DFT results

HSE06 gives a (111)-oriented intermetallic VCr surface in Fd-3m, #227 (6.6 Å film) a density of states within about 0.2 eV of the Fermi level of 0.657 states/eV per atom.

LDA gives intermetallic W3MoCr2 in P4/mmm, #123 a theoretical band gap of 0.0 eV.

r2SCAN+SOC gives TiW2NbO8 in Cmm2 a density of states within about 0.4 eV of the Fermi level of 0.316 states/eV per atom.

r2SCAN+rVV10 predicts that Cs2CuAgCrTe4 in Cm, #8 has a volume of 31 Å³ per atom.